Computed values

According to rVV10, a sheet of RhMn3Te8 (space group R-3m) (1 layer) (remark: doubtful) has a near-E_F spin polarization of -11.91 %. At the r2SCAN level, the (100) face of tetragonal MnFe2Ni3 intermetallic (space group P4/nmm) (slab thickness = 3.5 Å) (remark: doubtful) shows a near-E_F spin polarization of -63.20 %. At the r2SCAN level, Fe substituting for Ti in TiS (space group P63/mmc) (1 in 18) shows a near-E_F spin polarization of -1.38 % and a largest local magnetic moment (spin contribution) of 2.931 Bohr magnetons. At the r2SCAN level, BiNiF6 (space group R-3) (remark: doubtful) shows a near-E_F spin polarization of -26.33 %. At the r2SCAN level, a (111) film of CmPd3 (thickness ca. 7 Å, Cm → Pb substitution at the outermost Cm positions) shows a near-E_F spin polarization of 1.50 % and a largest local magnetic moment (spin contribution) of 6.510 Bohr magnetons. According to HISS, the (100) face of tetragonal yttrium iron silicide (YFe4Si2) (space group P4_2/mnm) (slab thickness = 3.5 Å) (remark: doubtful) has a near-E_F spin polarization of -8.98 %. At the r²SCAN+D3(BJ) level, orthorhombic TiBr2Cl (space group Ama2) (remark: doubtful) shows a near-E_F spin polarization of 25.20 %. At the r2SCAN level, substitutional C on the Ni site (CNi) in tetragonal nickel aluminum oxide (NiAl2O4) (space group I4_1/amd) (on 1 of 4 sublattice sites) shows a near-E_F spin polarization of -77.11 %, a total spin magnetic moment of the cell of 5.999 Bohr magnetons and a largest local magnetic moment (spin contribution) of 1.727 Bohr magnetons. According to PBEsol+U, the (110) face of cubic Mg3Gd intermetallic (space group Fm-3m) (slab thickness = 7.7 Å) (remark: not the ground state) has a near-E_F spin polarization of -2.37 % and a largest local magnetic moment (spin contribution) of 7.111 Bohr magnetons. At the PBEsol level, Pt substituting for Ir (site 2 of 2) in Mg3IrO6 (space group R-3) (1 in 4) (remark: not the ground state) shows a near-E_F spin polarization of 12.19 %. According to PBEsol, Sb substituting for Cu (site 2 of 3) in Cu3ZnF8 (space group Cm) (1 in 9) (remark: doubtful) has a near-E_F spin polarization of -78.26 % and a total spin magnetic moment of the cell of 7 Bohr magnetons. At the r2SCAN level, a (001) film of Ir2O2F3 (about 11 Å thick (on the ordered crystal's own axes), with Cl for the outermost F) shows a near-E_F spin polarization of -16.69 % and a largest local magnetic moment (spin contribution) of 1.021 Bohr magnetons. According to BEEF-vdW, the (010) face of orthorhombic MgMnZn6 intermetallic (space group Amm2) (slab thickness = 4.1 Å) (remark: doubtful) has a near-E_F spin polarization of 2.00 %. At the r2SCAN level, the (110) face of tetragonal FeRh5Ga4 intermetallic (space group P4/mmm) (slab thickness = 4.2 Å) (remark: doubtful) shows a near-E_F spin polarization of -30.32 %. According to PBEsol, tetragonal Rh2PtNi intermetallic (space group P4/mmm) (remark: doubtful: the average over energy may be far from the value at the Fermi level itself, and can even change the other way) has a near-E_F spin polarization of -18.38 %. At the r2SCAN level, a neutral vacancy on the Ni sublattice (VNi) (site 2 of 3) in rhombohedral SrLa2Ni9 intermetallic (space group R-3m) (supercell of 36 atoms) shows a near-E_F spin polarization of -34.02 % and a largest local magnetic moment (spin contribution) of 0.460 Bohr magnetons.